Computed values

one Cs atom on free-standing monolayer 1H-WS2 with two S vacancies, one in each face and as close as they can be by HSE06+rVV10 on r²SCAN+rVV10 geometries (remark: not checked against measurements) -> barrier to pass through the sheet from where it lands 9.87 eV
Al single atom on free-standing graphene with a V_C defect whose 3 nearest-neighbour atoms are substituted by N by rev-vdW-DF2 on r²SCAN+rVV10 geometries (remark: not checked against measurements; leaving the opening costs more) -> barrier to pass through the sheet from where it lands 1.93 eV
single Ti atom on free-standing ML 1T-PtSe2 with a top-bottom Se vacancy pair at the shortest possible separation by RPBE on r²SCAN+rVV10 geometries (remark: not checked against measurements; may not be converged; a trap on the path costs more to leave) -> barrier to pass through the sheet from where it lands 0.29 eV
lone ruthenium adatom on suspended monolayer graphene with a subnanometre one-ring pore (six C atoms removed) whose 6 edge atoms are each capped by one fluorine atom by r²SCAN+rVV10 (remark: not checked against measurements; a trap on the path costs more to leave; the highest hop lies on one face, not in the crossing) -> barrier to pass through the sheet from where it lands 1.22 eV